A neutral iridium-site vacancy in Y₂IrIn [P4/mmm, tetragonal] (pure-element reservoirs, 32-atom supercell) was studied in PET-OMAD-S (machine-learned potential), where its formation energy E_f equals 1.31 eV.
LaCr₂P₂ [I4/mmm, tetragonal] was studied in PET-OMat-S (machine-learned potential), where its volume per atom equals 17.4 Å^3/atom.
Within HSE, a zinc dopant on an indium site (site 2 of 2) in Rb₄In₂S₅ [P-1, triclinic] (1/8 substitution) (remark: doubtful: it includes the strain energy of another functional's geometry) is found to have a substitution energy of 1.46 eV.
Sr₃RhN₃ [P6₃/m, hexagonal] was studied in r²SCAN, where its a equals 7.653 Å and its cell length c equals 5.314 Å.
V₂MoPd [P4/mmm, tetragonal] was studied in HSE, where its density of states within about 0.2 eV of the Fermi energy equals 0.893 states/eV per atom and its average Fermi velocity equals 3.422 10⁵ m/s.
Within r²SCAN, a tungsten dopant on a manganese site in MnCo₂Sn [Fm-3m, cubic] (1/8 substitution) is found to have a density of states within about 0.4 eV of the Fermi energy of 0.367 states/eV per atom, a DOS spin polarization near E_F of 35.99 %, a total magnetic moment per cell of 39.17 μ_B and a largest local spin magnetic moment μ_spin of 3.558 μ_B.
A gadolinium dopant on a niobium site in NbO [Pm-3m, cubic] (1/12 substitution) was studied in PBEsol+DMFT, where its largest lasting magnetic moment of any d shell in the paramagnetic regime equals 0.123 μ_B and its highest instantaneous on-site magnetic moment of the d electrons equals 1.581 μ_B.
Cu₂Hg₄Al₂Te₃Se₅ [Pm, monoclinic] was studied in HSE (remark: doubtful: it includes the strain energy of another functional's geometry), where its mixing energy relative to CuHg₂AlTe₄ and CuHg₂AlSe₄ in the Pmn21 structure equals 20.88 meV per atom.